[r2SCAN] Na5(N3)Cl4 (R-3m, No. 166): atomic volume = 20 Å^3/atom